{"formula": "tetragonal SrLa5Se8", "sg": "#82", "xc": "r2SCAN+rVV10", "modulus of elasticity in shear [GPa]": 32.4, "tensile modulus [GPa]": 83.7, "Poisson ratio": 0.29, "mass per unit volume [g/cm3]": 6.26, "inverse volume compressibility [GPa]": 66.4, "A^U": 0.16}